Computed values

| crystal | symmetry | method | result |
|---|---|---|---|
| Na3VF6 | P21/c | r2SCAN+U | F a-axis RMS displacement at 298 K 0.129 angstrom; rms displacement of F along the b axis at 298 K 0.125 angstrom; square root of the c-axis mean-square displacement (MSD) of F at 298 K 0.137 angstrom |
| CsIn₃O₅ | Pnma, #62 | r2SCAN | Cs a-axis RMS displacement at 298 K 0.140 angstrom; rms displacement of Cs along the b axis at 298 K 0.096 angstrom; square root of the c-axis mean-square displacement (MSD) of Cs at 298 K 0.136 angstrom; In a-axis RMS displacement at 298 K 0.089 angstrom; rms displacement of In along the b axis at 298 K 0.073 angstrom; square root of the c-axis mean-square displacement (MSD) of In at 298 K 0.083 angstrom |
| farringtonite (Mg₃(PO₄)₂) | - | r2SCAN | O a-axis RMS displacement at 298 K 0.088 angstrom; rms displacement of O along the b axis at 298 K 0.083 angstrom; square root of the c-axis mean-square displacement (MSD) of O at 298 K 0.090 angstrom |
| Ba₂CuO₂Br | R-3m, #166 | r2SCAN+rVV10 | square root of the c-axis mean-square displacement (MSD) of Ba at 298 K 0.124 angstrom; 298 K rms displacement ⟨u_⊥c²⟩^(1/2) of barium atoms 0.106 angstrom; square root of the c-axis mean-square displacement (MSD) of Cu at 298 K 0.109 angstrom; 298 K rms displacement ⟨u_⊥c²⟩^(1/2) of copper atoms 0.126 angstrom; square root of the c-axis mean-square displacement (MSD) of O at 298 K 0.114 angstrom; 298 K rms displacement ⟨u_⊥c²⟩^(1/2) of oxygen atoms 0.127 angstrom |
| AgAsS | Pnma, #62 | r2SCAN | Ag a-axis RMS displacement at 298 K 0.167 angstrom; rms displacement of Ag along the b axis at 298 K 0.213 angstrom; square root of the c-axis mean-square displacement (MSD) of Ag at 298 K 0.167 angstrom; As a-axis RMS displacement at 298 K 0.118 angstrom; rms displacement of As along the b axis at 298 K 0.124 angstrom; square root of the c-axis mean-square displacement (MSD) of As at 298 K 0.132 angstrom |
| AgZnGaSe3 | Cm | r2SCAN+rVV10 | Ag a-axis RMS displacement at 298 K 0.160 angstrom; rms displacement of Ag along the b axis at 298 K 0.203 angstrom; square root of the c-axis mean-square displacement (MSD) of Ag at 298 K 0.157 angstrom; Zn a-axis RMS displacement at 298 K 0.128 angstrom; rms displacement of Zn along the b axis at 298 K 0.127 angstrom; square root of the c-axis mean-square displacement (MSD) of Zn at 298 K 0.130 angstrom |
| MnSn(PO₄)₂ | P2₁/m, #11 | r2SCAN+U | P a-axis RMS displacement at 298 K 0.080 angstrom; rms displacement of P along the b axis at 298 K 0.074 angstrom; square root of the c-axis mean-square displacement (MSD) of P at 298 K 0.071 angstrom; O a-axis RMS displacement at 298 K 0.094 angstrom; rms displacement of O along the b axis at 298 K 0.097 angstrom; square root of the c-axis mean-square displacement (MSD) of O at 298 K 0.093 angstrom |
| Ba₂P₇I | P2₁/m, #11 | r2SCAN+rVV10 | I a-axis RMS displacement at 298 K 0.115 angstrom; rms displacement of I along the b axis at 298 K 0.127 angstrom; square root of the c-axis mean-square displacement (MSD) of I at 298 K 0.114 angstrom |
| Cu2Cr3GeS8 | R-3m | r2SCAN | square root of the c-axis mean-square displacement (MSD) of S at 298 K 0.077 angstrom; 298 K rms displacement ⟨u_⊥c²⟩^(1/2) of sulfur atoms 0.078 angstrom |
| La₂MgHfO₆ | P2₁/c, #14 | r2SCAN | La a-axis RMS displacement at 298 K 0.072 angstrom; rms displacement of La along the b axis at 298 K 0.074 angstrom; square root of the c-axis mean-square displacement (MSD) of La at 298 K 0.072 angstrom; Mg a-axis RMS displacement at 298 K 0.069 angstrom; rms displacement of Mg along the b axis at 298 K 0.070 angstrom; square root of the c-axis mean-square displacement (MSD) of Mg at 298 K 0.068 angstrom |
| ordered Ge₀.₅Si₀.₅ | P-3m1, #164 | r2SCAN | square root of the c-axis mean-square displacement (MSD) of Ge at 298 K 0.076 angstrom; 298 K rms displacement ⟨u_⊥c²⟩^(1/2) of germanium atoms 0.083 angstrom; square root of the c-axis mean-square displacement (MSD) of Si at 298 K 0.078 angstrom; 298 K rms displacement ⟨u_⊥c²⟩^(1/2) of silicon atoms 0.079 angstrom |
| Ho2HgO4 | C2/m | r2SCAN | O a-axis RMS displacement at 298 K 0.079 angstrom; rms displacement of O along the b axis at 298 K 0.084 angstrom; square root of the c-axis mean-square displacement (MSD) of O at 298 K 0.080 angstrom |
| La₂SiO₄Te | Pbcm, #57 | r2SCAN | La a-axis RMS displacement at 298 K 0.072 angstrom; rms displacement of La along the b axis at 298 K 0.080 angstrom; square root of the c-axis mean-square displacement (MSD) of La at 298 K 0.083 angstrom; Si a-axis RMS displacement at 298 K 0.063 angstrom; rms displacement of Si along the b axis at 298 K 0.072 angstrom; square root of the c-axis mean-square displacement (MSD) of Si at 298 K 0.066 angstrom |
| TlYTe₂ | R-3m, #166 | r2SCAN+rVV10 | square root of the c-axis mean-square displacement (MSD) of Tl at 298 K 0.145 angstrom; 298 K rms displacement ⟨u_⊥c²⟩^(1/2) of thallium atoms 0.153 angstrom; square root of the c-axis mean-square displacement (MSD) of Y at 298 K 0.112 angstrom; 298 K rms displacement ⟨u_⊥c²⟩^(1/2) of yttrium atoms 0.095 angstrom; square root of the c-axis mean-square displacement (MSD) of Te at 298 K 0.106 angstrom; 298 K rms displacement ⟨u_⊥c²⟩^(1/2) of tellurium atoms 0.101 angstrom |
| ScGeTaO₆ | P4₂nm, #102 | r2SCAN | square root of the c-axis mean-square displacement (MSD) of Sc at 298 K 0.055 angstrom; 298 K rms displacement ⟨u_⊥c²⟩^(1/2) of scandium atoms 0.071 angstrom; square root of the c-axis mean-square displacement (MSD) of Ge at 298 K 0.050 angstrom; 298 K rms displacement ⟨u_⊥c²⟩^(1/2) of germanium atoms 0.058 angstrom; square root of the c-axis mean-square displacement (MSD) of Ta at 298 K 0.048 angstrom; 298 K rms displacement ⟨u_⊥c²⟩^(1/2) of tantalum atoms 0.058 angstrom |
| Li₅NbO₅ | C2/c, #15 | r2SCAN | O a-axis RMS displacement at 298 K 0.089 angstrom; rms displacement of O along the b axis at 298 K 0.100 angstrom; square root of the c-axis mean-square displacement (MSD) of O at 298 K 0.088 angstrom |
| Cd₂ZnSe₃ | Imm2, #44 | r2SCAN+rVV10 | Se a-axis RMS displacement at 298 K 0.119 angstrom; rms displacement of Se along the b axis at 298 K 0.116 angstrom; square root of the c-axis mean-square displacement (MSD) of Se at 298 K 0.117 angstrom |
| Li₂TaO₃ | C2/m, #12 | r2SCAN | Li a-axis RMS displacement at 298 K 0.166 angstrom; rms displacement of Li along the b axis at 298 K 0.127 angstrom; square root of the c-axis mean-square displacement (MSD) of Li at 298 K 0.157 angstrom; Ta a-axis RMS displacement at 298 K 0.056 angstrom; rms displacement of Ta along the b axis at 298 K 0.056 angstrom; square root of the c-axis mean-square displacement (MSD) of Ta at 298 K 0.068 angstrom |
| SrPdZn | Pnma, #62 | r2SCAN | Sr a-axis RMS displacement at 298 K 0.102 angstrom; rms displacement of Sr along the b axis at 298 K 0.108 angstrom; square root of the c-axis mean-square displacement (MSD) of Sr at 298 K 0.105 angstrom; Pd a-axis RMS displacement at 298 K 0.119 angstrom; rms displacement of Pd along the b axis at 298 K 0.105 angstrom; square root of the c-axis mean-square displacement (MSD) of Pd at 298 K 0.116 angstrom |
| Mg2In2Te5 | P-3m1 | r2SCAN+rVV10 | square root of the c-axis mean-square displacement (MSD) of Mg at 298 K 0.153 angstrom; 298 K rms displacement ⟨u_⊥c²⟩^(1/2) of magnesium atoms 0.157 angstrom; square root of the c-axis mean-square displacement (MSD) of In at 298 K 0.142 angstrom; 298 K rms displacement ⟨u_⊥c²⟩^(1/2) of indium atoms 0.135 angstrom; square root of the c-axis mean-square displacement (MSD) of Te at 298 K 0.132 angstrom; 298 K rms displacement ⟨u_⊥c²⟩^(1/2) of tellurium atoms 0.135 angstrom |
| ZnMoO₄ | P2₁/c, #14 | r2SCAN | Zn a-axis RMS displacement at 298 K 0.105 angstrom; rms displacement of Zn along the b axis at 298 K 0.104 angstrom; square root of the c-axis mean-square displacement (MSD) of Zn at 298 K 0.113 angstrom; Mo a-axis RMS displacement at 298 K 0.098 angstrom; rms displacement of Mo along the b axis at 298 K 0.092 angstrom; square root of the c-axis mean-square displacement (MSD) of Mo at 298 K 0.110 angstrom |
| JDF-L1 (Na₂TiSi₄O₁₁·2H₂O) | - | r2SCAN | square root of the c-axis mean-square displacement (MSD) of Na at 298 K 0.124 angstrom; 298 K rms displacement ⟨u_⊥c²⟩^(1/2) of sodium atoms 0.133 angstrom; square root of the c-axis mean-square displacement (MSD) of Ti at 298 K 0.099 angstrom; 298 K rms displacement ⟨u_⊥c²⟩^(1/2) of titanium atoms 0.072 angstrom; square root of the c-axis mean-square displacement (MSD) of H at 298 K 0.204 angstrom; 298 K rms displacement ⟨u_⊥c²⟩^(1/2) of hydrogen atoms 0.208 angstrom |
| GaRhS₃ | Pnma, #62 | r2SCAN | S a-axis RMS displacement at 298 K 0.091 angstrom; rms displacement of S along the b axis at 298 K 0.081 angstrom; square root of the c-axis mean-square displacement (MSD) of S at 298 K 0.092 angstrom |
| ScGeNbO₆ | P4₂nm, #102 | r2SCAN | square root of the c-axis mean-square displacement (MSD) of Sc at 298 K 0.056 angstrom; 298 K rms displacement ⟨u_⊥c²⟩^(1/2) of scandium atoms 0.075 angstrom; square root of the c-axis mean-square displacement (MSD) of Ge at 298 K 0.051 angstrom; 298 K rms displacement ⟨u_⊥c²⟩^(1/2) of germanium atoms 0.061 angstrom; square root of the c-axis mean-square displacement (MSD) of Nb at 298 K 0.050 angstrom; 298 K rms displacement ⟨u_⊥c²⟩^(1/2) of niobium atoms 0.065 angstrom |
| Ti5Sn3 | P63/mcm | r2SCAN | square root of the c-axis mean-square displacement (MSD) of Ti at 298 K 0.085 angstrom; 298 K rms displacement ⟨u_⊥c²⟩^(1/2) of titanium atoms 0.084 angstrom; square root of the c-axis mean-square displacement (MSD) of Sn at 298 K 0.077 angstrom; 298 K rms displacement ⟨u_⊥c²⟩^(1/2) of tin atoms 0.073 angstrom |
| Y₅Mo₂O₁₂ | Pmn2₁, #31 | r2SCAN+U | O a-axis RMS displacement at 298 K 0.078 angstrom; rms displacement of O along the b axis at 298 K 0.078 angstrom; square root of the c-axis mean-square displacement (MSD) of O at 298 K 0.077 angstrom |
| Cs₆AlSb₃ | P2₁/m, #11 | r2SCAN+rVV10 | Sb a-axis RMS displacement at 298 K 0.143 angstrom; rms displacement of Sb along the b axis at 298 K 0.160 angstrom; square root of the c-axis mean-square displacement (MSD) of Sb at 298 K 0.138 angstrom |
| La₂OS₂ | Pnma, #62 | r2SCAN | La a-axis RMS displacement at 298 K 0.094 angstrom; rms displacement of La along the b axis at 298 K 0.081 angstrom; square root of the c-axis mean-square displacement (MSD) of La at 298 K 0.084 angstrom; O a-axis RMS displacement at 298 K 0.090 angstrom; rms displacement of O along the b axis at 298 K 0.086 angstrom; square root of the c-axis mean-square displacement (MSD) of O at 298 K 0.091 angstrom |
| YCo₃Ga₂ | P6/mmm, #191 | r2SCAN | square root of the c-axis mean-square displacement (MSD) of Y at 298 K 0.101 angstrom; 298 K rms displacement ⟨u_⊥c²⟩^(1/2) of yttrium atoms 0.078 angstrom; square root of the c-axis mean-square displacement (MSD) of Co at 298 K 0.068 angstrom; 298 K rms displacement ⟨u_⊥c²⟩^(1/2) of cobalt atoms 0.082 angstrom; square root of the c-axis mean-square displacement (MSD) of Ga at 298 K 0.070 angstrom; 298 K rms displacement ⟨u_⊥c²⟩^(1/2) of gallium atoms 0.085 angstrom |
| BaFe2OS2 | Pmmn | r2SCAN | Ba a-axis RMS displacement at 298 K 0.085 angstrom; rms displacement of Ba along the b axis at 298 K 0.105 angstrom; square root of the c-axis mean-square displacement (MSD) of Ba at 298 K 0.110 angstrom; Fe a-axis RMS displacement at 298 K 0.095 angstrom; rms displacement of Fe along the b axis at 298 K 0.102 angstrom; square root of the c-axis mean-square displacement (MSD) of Fe at 298 K 0.109 angstrom |
| CaCuAs | P6₃/mmc, #194 | r2SCAN | square root of the c-axis mean-square displacement (MSD) of Ca at 298 K 0.090 angstrom; 298 K rms displacement ⟨u_⊥c²⟩^(1/2) of calcium atoms 0.095 angstrom; square root of the c-axis mean-square displacement (MSD) of Cu at 298 K 0.111 angstrom; 298 K rms displacement ⟨u_⊥c²⟩^(1/2) of copper atoms 0.088 angstrom; square root of the c-axis mean-square displacement (MSD) of As at 298 K 0.104 angstrom; 298 K rms displacement ⟨u_⊥c²⟩^(1/2) of arsenic atoms 0.076 angstrom |
| Sr6CdSn(BO3)6 | R-3 | r2SCAN | square root of the c-axis mean-square displacement (MSD) of B at 298 K 0.077 angstrom; 298 K rms displacement ⟨u_⊥c²⟩^(1/2) of boron atoms 0.081 angstrom; square root of the c-axis mean-square displacement (MSD) of O at 298 K 0.088 angstrom; 298 K rms displacement ⟨u_⊥c²⟩^(1/2) of oxygen atoms 0.097 angstrom |